reaction Ru(dmpd)2* → Ru(dmpd)* + dmpd* on Ru(0001) precovered with 0.6 dmpd per nm², 1.59 nm² cell, dmpd: 2,4-dimethylpentadienyl / r2SCAN+rVV10//rev-vdW-DF2 (remark: the same calculation in rev-vdW-DF2 missed its lab check on clean surfaces' barriers; the path may rise further; any barrier to entering the layer is left out; only an estimate, as no saddle converged) / apparent activation barrier, referenced to the gas-phase reactant: -0.52 eV
decomposition of surface-bound MoI4 to surface-bound MoI3 and I on Mo(110) with 10.7 coadsorbed O atoms per nm², periodic surface cell of 1.12 square nanometres / r2SCAN+rVV10//rev-vdW-DF2 (remark: the same calculation in rev-vdW-DF2 missed its lab check on clean surfaces' barriers; the layer has a lower arrangement that the search missed; the saddle has no imaginary mode on a rigid slab; the layer rearranges into a higher form than its reference, and a lower one may exist) / apparent activation barrier, referenced to the gas-phase reactant: -2.59 eV
the reaction Ir(MeCp)(cod)* → Ir(cyclo[C(CH2)CHCHCHCH])(cod)* + H* on Ir(111) precovered with 5.0 O per nm², 1.61 nm² cell, cod: 1,5-cyclooctadiene / optB88-vdW//rev-vdW-DF2 (remark: the same calculation in rev-vdW-DF2 missed its lab check on clean surfaces' barriers; any barrier to entering the layer is left out) / apparent activation barrier, referenced to the gas-phase reactant: -0.81 eV
the reaction H2O2* → 2 OH* on Rh(111) precovered with 9.9 CO per nm², 1.01 nm² cell / rev-vdW-DF2 (remark: this method missed its lab check on clean surfaces' barriers; any barrier to entering the layer is left out) / apparent activation barrier, referenced to the gas-phase reactant: -0.53 eV